{"compound": "a-InGaZnO4 (cooling rate 3 K/ps)", "system": "Zn atom (bonded to 4 O; 3.33 Å from the defect) at an O vacancy (charge 0; the missing O was bonded to 3 Ga; nearest metals Ga at 1.7 Å, Ga at 1.9 Å, Ga at 2.4 Å, Ga at 2.8 Å and Zn at 3.3 Å)", "method": "DFT-r2SCAN", "remark": "not checked against measurements; a learned potential made the glass; with the core hole its sign may differ", "initial-state Zn 1s binding-energy shift (relative to its element's mean in the defect-free film) [eV]": -0.66, "initial-state Zn 1s binding-energy shift (relative to the same atom without the defect) [eV]": -0.07}